Computed values

AlBS3 (space group Cmc2_1) / r2SCAN+rVV10 / exfoliation energy 17.7 meV/Å² / exfoliation energy 32 meV/atom / layer ionisation energy 6.71 eV / layer electron affinity 4.11 eV / layer thickness between outermost nuclei 6.49 Å